DFT results

| Crystal | Symmetry | Case | Functional | Result | experiment |
|---|---|---|---|---|---|
| tetragonal PdAu(100) surface | P4/nmm, tetragonal | 4.3 Å thin film | revPBE | density of states within about 0.2 eV of the Fermi level 1.063 states/eV per atom | - |
| hexagonal TiO (titanium monoxide) | P-6m2, hexagonal | (11-20) face, 4.2 Å thin film | LDA | work function 3.1 eV | TiO (phase not stated): work function 4.7 eV (photoemission spectroscopy) |
| orthorhombic ordered Mg0.75Zn0.25F2 | Immm, orthorhombic | - | PBEsol | bulk modulus 104 GPa | - |
| SnPtS2Se2 | P2/m | sheet, 1 layer | LDA | ionization energy 6.1 eV | - |